Simulation summary

GGA-PBEsol predicts that a neutral vacancy on the barium sublattice in Ba2ScTaO6 in P4/mmm, tetragonal (30-atom cell, from the pure elements) (remark: doubtful: it includes the strain energy of another functional's geometry) has a defect formation enthalpy ΔHf of 8.70 eV. GGA-PBE gives a neutral Mo vacancy in WMo in P4/mmm (under +0.75% of biaxial strain in the (001) plane, 32-atom cell, W-rich) a defect formation enthalpy ΔHf of 3.36 eV. PET-OMAD-S (machine-learned potential) predicts that a neutral vacancy on the nitrogen sublattice (site 1 of 3) in HfZrTiN3 in Imm2, orthorhombic (30-atom cell, from the pure elements) has a defect formation enthalpy ΔHf of 3.24 eV. SevenNet-0 (machine-learned potential) predicts that a neutral Zr vacancy in ZrN in I4/mmm (under -3% of biaxial strain in the (001) plane, 32-atom cell, Zr-rich) has a defect formation enthalpy ΔHf of 2.58 eV. LDA predicts that a neutral Si vacancy (site 1 of 2) in Sn3GeSi2N8 in Pm (28-atom cell, from the pure elements) (remark: doubtful: it includes the strain energy of another functional's geometry) has a defect formation enthalpy ΔHf of 10.81 eV. GGA-PBE gives a neutral oxygen self-interstitial in LaAgO2 in R-3m, rhombohedral (28-atom cell, from the pure elements) a defect formation enthalpy ΔHf of 0.81 eV. GGA-PBEsol predicts that a neutral vacancy on the oxygen sublattice (next to 4 Zn) in MgZn2O3 in P21, monoclinic (24-atom cell, from the pure elements) (remark: doubtful: it includes the strain energy of another functional's geometry) has a defect formation enthalpy ΔHf of 4.49 eV. rev-vdW-DF2 gives a neutral selenium-on-sulfur antisite (site 2 of 2) in W3MoS2Se6 in Cm, monoclinic (24-atom cell, from the pure elements) a defect formation enthalpy ΔHf of 0.57 eV.